r2SCAN gives Ba₂PdSe [R-3m] a C13 of 24.88 GPa, a C33 of 54.78 GPa, a C44 of 23.17 GPa, an isotropic Poisson ratio (VRH) of 0.273, a longitudinal acoustic velocity (polycrystalline average) of 3.308 km s⁻¹ and a polycrystalline shear wave velocity of 1.850 km s⁻¹. vdW-DF2 gives V₃In [P4/mmm] a C13 of 85.62 GPa, a C33 of 154.9 GPa, a C44 of 61.24 GPa, an isotropic Poisson ratio (VRH) of 0.290, a longitudinal acoustic velocity (polycrystalline average) of 5.342 km s⁻¹ and a polycrystalline shear wave velocity of 2.904 km s⁻¹. PBEsol predicts that PbBiPO6 [P312] has a C13 of 60.77 GPa, a C33 of 114.9 GPa, a C44 of 39.29 GPa, an isotropic Poisson ratio (VRH) of 0.330, a longitudinal acoustic velocity (polycrystalline average) of 4.718 km s⁻¹ and a polycrystalline shear wave velocity of 2.375 km s⁻¹. PBEsol predicts that RuCoSi [P4/nmm] has a C13 of 178.9 GPa, a C33 of 461.7 GPa, a C44 of 95.29 GPa, a highest spin magnetic moment among all atomic sites of 0.274 μB, an isotropic Poisson ratio (VRH) of 0.326 and a longitudinal acoustic velocity (polycrystalline average) of 6.629 km s⁻¹. r2SCAN predicts that Bi2CN2O2 [P-3m1] has a C13 of 88.92 GPa, a C33 of 173.9 GPa, a C44 of 16.36 GPa, an isotropic Poisson ratio (VRH) of 0.390, a longitudinal acoustic velocity (polycrystalline average) of 4.330 km s⁻¹ and a polycrystalline shear wave velocity of 1.841 km s⁻¹. PBEsol gives NbFeAs [P-62m] (remark: not the ground state) a C13 of 182.2 GPa, a C33 of 330.2 GPa, a C44 of 107.4 GPa, a highest spin magnetic moment among all atomic sites of 0.465 μB, an isotropic Poisson ratio (VRH) of 0.317 and a longitudinal acoustic velocity (polycrystalline average) of 6.287 km s⁻¹. HSE06 predicts that CrGa [P4/nmm] has a C13 of 134.0 GPa, a C33 of 187.7 GPa, a C44 of 132.8 GPa, an isotropic Poisson ratio (VRH) of 0.265, a longitudinal acoustic velocity (polycrystalline average) of 6.121 km s⁻¹ and a polycrystalline shear wave velocity of 3.459 km s⁻¹. PBEsol gives Cd₅OS₄ [I-4m2] a C13 of 61.23 GPa, a C33 of 71.23 GPa, a C44 of 22.75 GPa, an isotropic Poisson ratio (VRH) of 0.388, a longitudinal acoustic velocity (polycrystalline average) of 4.171 km s⁻¹ and a polycrystalline shear wave velocity of 1.787 km s⁻¹. PBEsol gives Zr₃Pt₄As₄ [I-42m] a C13 of 106.8 GPa, a C33 of 168.0 GPa, a C44 of 51.61 GPa, an isotropic Poisson ratio (VRH) of 0.350, a longitudinal acoustic velocity (polycrystalline average) of 4.291 km s⁻¹ and a polycrystalline shear wave velocity of 2.061 km s⁻¹. PBEsol predicts that Rb₄CdAs₂ [R-3m] (fixed K₄CdAs₂ cell) has a C13 of 13.38 GPa, a C33 of 43.96 GPa, a C44 of 4.75 GPa, an isotropic Poisson ratio (VRH) of 0.349, a longitudinal acoustic velocity (polycrystalline average) of 2.902 km s⁻¹ and a polycrystalline shear wave velocity of 1.398 km s⁻¹. PBEsol gives LiIn₃P₂Te₂ [P-4m2] a C13 of 30.40 GPa, a C33 of 52.96 GPa, a C44 of 14.23 GPa, an isotropic Poisson ratio (VRH) of 0.324, a longitudinal acoustic velocity (polycrystalline average) of 3.591 km s⁻¹ and a polycrystalline shear wave velocity of 1.832 km s⁻¹. PBEsol gives ZrFe₂Sb [P6₃/mmc] (remark: not the ground state) a C13 of 95.74 GPa, a C33 of 257.6 GPa, a C44 of 66.75 GPa, a highest spin magnetic moment among all atomic sites of 1.259 μB, an isotropic Poisson ratio (VRH) of 0.292 and a longitudinal acoustic velocity (polycrystalline average) of 5.433 km s⁻¹. PBEsol predicts that Ti₂MoNi [P4/mmm] has a C13 of 112.9 GPa, a C33 of 285.6 GPa, a C44 of 40.19 GPa, an isotropic Poisson ratio (VRH) of 0.371, a longitudinal acoustic velocity (polycrystalline average) of 5.747 km s⁻¹ and a polycrystalline shear wave velocity of 2.600 km s⁻¹. PBEsol predicts that Be₂Zn₃SSe₄ [I-4m2] has a C13 of 57.52 GPa, a C33 of 108.6 GPa, a C44 of 46.43 GPa, an isotropic Poisson ratio (VRH) of 0.287, a longitudinal acoustic velocity (polycrystalline average) of 5.050 km s⁻¹ and a polycrystalline shear wave velocity of 2.758 km s⁻¹. AM05 gives NiAs-type NbS a C13 of 150.4 GPa, a C33 of 389.4 GPa, a C44 of 192.9 GPa, an isotropic Poisson ratio (VRH) of 0.269, a longitudinal acoustic velocity (polycrystalline average) of 7.187 km s⁻¹ and a polycrystalline shear wave velocity of 4.040 km s⁻¹. HSE06 gives Ta2Ga [I4/mmm] a C13 of 116.5 GPa, a C33 of 347.7 GPa, a C44 of 104.9 GPa and an isotropic Poisson ratio (VRH) of 0.324. PBEsol predicts that CaLiP [P6₃/mmc] has a C13 of 26.29 GPa, a C33 of 78.27 GPa, a C44 of 46.38 GPa, an isotropic Poisson ratio (VRH) of 0.174, a longitudinal acoustic velocity (polycrystalline average) of 6.979 km s⁻¹ and a polycrystalline shear wave velocity of 4.385 km s⁻¹. r2SCAN gives VMnCoGe [P4mm] a C13 of 145.4 GPa, a C33 of 443.2 GPa, a C44 of 94.13 GPa, an isotropic Poisson ratio (VRH) of 0.317, a longitudinal acoustic velocity (polycrystalline average) of 6.580 km s⁻¹ and a polycrystalline shear wave velocity of 3.406 km s⁻¹. PBEsol predicts that UNi6Ge6 [P6/mmm] has a C13 of 102.7 GPa, a C33 of 367.3 GPa, a C44 of 45.94 GPa, a highest spin magnetic moment among all atomic sites of 1.739 μB, an isotropic Poisson ratio (VRH) of 0.350 and a longitudinal acoustic velocity (polycrystalline average) of 4.931 km s⁻¹. r2SCAN+rVV10 predicts that Fe₃SnTe₂ [P6₃/mmc] has a C13 of 8.09 GPa, a C33 of 45.89 GPa, a C44 of 11.61 GPa, a highest spin magnetic moment among all atomic sites of 2.934 μB and an isotropic Poisson ratio (VRH) of 0.319. r2SCAN predicts that BaP2HfO6 [R-3] has a C13 of 49.65 GPa, a C33 of 91.65 GPa, a C44 of 41.71 GPa, an isotropic Poisson ratio (VRH) of 0.247, a longitudinal acoustic velocity (polycrystalline average) of 4.811 km s⁻¹ and a polycrystalline shear wave velocity of 2.787 km s⁻¹. PBEsol predicts that MgCu2SiS4 [I-42m] has a C13 of 69.33 GPa, a C33 of 101.4 GPa, a C44 of 40.68 GPa, an isotropic Poisson ratio (VRH) of 0.341, a longitudinal acoustic velocity (polycrystalline average) of 5.957 km s⁻¹ and a polycrystalline shear wave velocity of 2.929 km s⁻¹. HSE06 gives CaRhO₆Br [P312] a C13 of 58.52 GPa, a C33 of 130.9 GPa, a C44 of 46.87 GPa, an isotropic Poisson ratio (VRH) of 0.286, a longitudinal acoustic velocity (polycrystalline average) of 6.442 km s⁻¹ and a polycrystalline shear wave velocity of 3.529 km s⁻¹. r2SCAN predicts that Pt₃In [I4/mmm] has a C13 of 195.4 GPa, a C33 of 261.5 GPa, a C44 of 67.45 GPa, an isotropic Poisson ratio (VRH) of 0.388, a longitudinal acoustic velocity (polycrystalline average) of 3.983 km s⁻¹ and a polycrystalline shear wave velocity of 1.707 km s⁻¹. PBEsol predicts that Be4MgTe5 [I-4m2] has a C13 of 38.94 GPa, a C33 of 91.16 GPa, a C44 of 31.05 GPa, a median photon energy of the optical transitions of 5.059 eV, an isotropic Poisson ratio (VRH) of 0.273 and a longitudinal acoustic velocity (polycrystalline average) of 4.403 km s⁻¹. r2SCAN predicts that Tl₂CdGeS₄ [I-42m] has a C13 of 16.82 GPa, a C33 of 95.55 GPa, a C44 of 8.16 GPa, an isotropic Poisson ratio (VRH) of 0.330, a longitudinal acoustic velocity (polycrystalline average) of 2.871 km s⁻¹ and a polycrystalline shear wave velocity of 1.445 km s⁻¹. BLYP+D3(BJ) gives Mg₂SnTe₄ [I-42m] a C13 of 27.93 GPa, a C33 of 44.67 GPa, a C44 of 18.28 GPa, an isotropic Poisson ratio (VRH) of 0.317, a longitudinal acoustic velocity (polycrystalline average) of 3.048 km s⁻¹ and a polycrystalline shear wave velocity of 1.579 km s⁻¹. PBEsol gives TaV₃O₈ [R-3] a C13 of 253.1 GPa, a C33 of 273.5 GPa, a C44 of 116.9 GPa, a highest spin magnetic moment among all atomic sites of 1.145 μB, an isotropic Poisson ratio (VRH) of 0.368 and a longitudinal acoustic velocity (polycrystalline average) of 7.418 km s⁻¹. PBEsol predicts that MgAg₂ZrSe₄ [I-4] has a C13 of 49.23 GPa, a C33 of 62.43 GPa, a C44 of 10.29 GPa, an isotropic Poisson ratio (VRH) of 0.423, a longitudinal acoustic velocity (polycrystalline average) of 3.563 km s⁻¹ and a polycrystalline shear wave velocity of 1.304 km s⁻¹. PBEsol predicts that Y2O [P-3m1] has a C13 of 52.52 GPa, a C33 of 144.0 GPa, a C44 of 17.63 GPa, an isotropic Poisson ratio (VRH) of 0.324, a longitudinal acoustic velocity (polycrystalline average) of 4.909 km s⁻¹ and a polycrystalline shear wave velocity of 2.505 km s⁻¹. PBEsol gives ordered Cd₀.₆Zn₀.₄S₀.₆Te₀.₄ [I-4m2] a C13 of 48.50 GPa, a C33 of 72.90 GPa, a C44 of 25.46 GPa, an isotropic Poisson ratio (VRH) of 0.346, a longitudinal acoustic velocity (polycrystalline average) of 3.967 km s⁻¹ and a polycrystalline shear wave velocity of 1.927 km s⁻¹. PBEsol predicts that TaIrNi₂ [P4/mmm] has a C13 of 197.4 GPa, a C33 of 384.8 GPa, a C44 of 165.7 GPa, an isotropic Poisson ratio (VRH) of 0.293, a longitudinal acoustic velocity (polycrystalline average) of 5.371 km s⁻¹ and a polycrystalline shear wave velocity of 2.908 km s⁻¹.